DFT results

When the (031) surface of MoPt2 (Immm) is calculated with DFT (r2SCAN), the work function is 5.1 eV.